| formula | symmetry | system | theory | remark | result |
|---|---|---|---|---|---|
| monoclinic Cs₂PbBr₄ | C2/m | (010) in-plane biaxial strain of -2% | r²SCAN | - | energy relative to the unstrained structure 2.841 meV per atom; average in-plane stress (tensile positive) -0.569 GPa |
| chalcopyrite copper indium telluride | - | under uniaxial strain of -1% in the [100] direction | r2SCAN+SOC | - | energy relative to the unstrained structure 0.346 meV per atom; σ (uniaxial, tension positive) -0.361 GPa |
| monoclinic InAlTe₃ | P2₁/m | shear strain of +1.2% between the [010] and [001] directions | rVV10 | - | energy relative to the unstrained structure 0.090 meV per atom; shear stress 0.068 GPa |
| wurtzite GaN | P63mc | +2.25% shear strain between [11-20] and [1-100] | GGA-PBEsol | - | energy relative to the unstrained structure 1.942 meV per atom; shear stress 2.431 GPa |
| tetragonal selenium dioxide (SeO₂) | P4₂/mbc | (001) in-plane biaxial strain of -2% | MACE-MPA-0+D3(BJ) (machine-learned potential) | - | energy relative to the unstrained structure 2.737 meV per atom; average in-plane stress (tensile positive) -1.592 GPa |
| GaAl2N3 | P-3m1 | +1.2% shear strain between [0001] and [1-100] | GGA-PBEsol | - | energy relative to the unstrained structure 0.641 meV per atom; shear stress 1.951 GPa |
| trigonal Sn₂GeSe₃ | P3m1 | (112̄0) in-plane biaxial strain of -0.8% | SOGGA11 | doubtful | energy relative to the unstrained structure 1.508 meV per atom; average in-plane stress (tensile positive) -1.057 GPa |
| β-gallium(III) oxide | C2/m | under uniaxial strain of -2.4% in the [100] direction, other dimensions fixed | r²SCAN | - | energy relative to the unstrained structure 4.877 meV per atom; σ (uniaxial, tension positive) -5.926 GPa |
| tetragonal K₂LiScI₂Br₄ | I4/m | (110) biaxial strain, ε_∥ = +1.5%, ε_⊥ = 0 | r²SCAN | - | energy relative to the unstrained structure 1.895 meV per atom; average in-plane stress (tensile positive) 0.600 GPa |
| orthorhombic Al₆P₅As | C222 | under uniaxial strain of +2.4% in the [010] direction, other dimensions fixed | BEEF-vdW | - | energy relative to the unstrained structure 4.635 meV per atom; σ (uniaxial, tension positive) 2.922 GPa |
| orthorhombic Hg₂ZnSeTe₂ | Imm2 | under uniaxial strain of -3.6% in the [100] direction | PET-OMAD-S (machine-learned potential) | - | energy relative to the unstrained structure 5.277 meV per atom; σ (uniaxial, tension positive) -1.572 GPa |
| Cu3SbS4 | P-43m | +2.4% uniaxial strain along [111], other dimensions held | PET-OMat-S (machine-learned potential) | - | energy relative to the unstrained structure 3.847 meV per atom; σ (uniaxial, tension positive) 2.540 GPa |
| tetragonal ordered In₀.₂₅Ga₀.₇₅N | P4̄m2 | under uniaxial strain of +1.5% in the [100] direction | GGA-PBEsol | - | energy relative to the unstrained structure 1.822 meV per atom; σ (uniaxial, tension positive) 3.440 GPa |
| monoclinic ordered BaRhSi₁.₅Ge₁.₅ | C2 | under uniaxial strain of -0.75% in the [001] direction | PET-OMAD-S (machine-learned potential) | - | energy relative to the unstrained structure 0.372 meV per atom; σ (uniaxial, tension positive) -0.818 GPa |
| tetragonal BaSrCa₂Sb₂O | I4mm | (001) biaxial strain, ε_∥ = -3.6%, ε_⊥ = 0 | r²SCAN | - | energy relative to the unstrained structure 32.17 meV per atom; average in-plane stress (tensile positive) -5.343 GPa |
| rhombohedral ordered Sn₀.₁₂₅Si₀.₈₇₅ | R3 | (0001) in-plane biaxial strain of +3% | SCAN0 | - | energy relative to the unstrained structure 17.89 meV per atom; average in-plane stress (tensile positive) 4.858 GPa |
| monoclinic AlB₃P₄ | Cm | (010) in-plane biaxial strain of +0.8% | CHGNet 0.3.0 (machine-learned potential) | - | energy relative to the unstrained structure 0.823 meV per atom; average in-plane stress (tensile positive) 1.249 GPa |
| GaAlNP | R3m | -0.5% biaxial strain in the (0001) plane | BLYP+D3(BJ) | - | energy relative to the unstrained structure 0.554 meV per atom; average in-plane stress (tensile positive) -1.077 GPa |
| tetragonal MgSc₂Pd₃ | P4/mmm | under uniaxial strain of +3.6% in the [110] direction | HSE | - | energy relative to the unstrained structure 9.031 meV per atom; σ (uniaxial, tension positive) 4.450 GPa |
| orthorhombic ordered In₀.₂₅Al₀.₇₅P₀.₂₅As₀.₇₅ | Pmm2 | under uniaxial strain of -1% in the [010] direction | r2SCAN+D3(BJ)-ATM | - | energy relative to the unstrained structure 0.825 meV per atom; σ (uniaxial, tension positive) -1.140 GPa |
| MgZn3O4 | P-43m | -3% uniaxial strain along [001] | GGA-PBEsol | - | energy relative to the unstrained structure 1.865 meV per atom; σ (uniaxial, tension positive) -1.409 GPa |
| h-MgO | P63/mmc | +1.5% biaxial strain in the (11-20) plane, other dimensions held | rigid-ion Morse (force field) | - | energy relative to the unstrained structure 4.454 meV per atom; average in-plane stress (tensile positive) 4.065 GPa |
| trigonal AlSCl | P3m1 | under uniaxial strain of +1.5% in the [11̄00] direction | LDA | - | energy relative to the unstrained structure 0.992 meV per atom; σ (uniaxial, tension positive) 1.213 GPa |
| zinc-blende Si₀.₅Ge₀.₅ | - | (110) in-plane biaxial strain of +1% | LDA | - | energy relative to the unstrained structure 2.417 meV per atom; average in-plane stress (tensile positive) 1.862 GPa |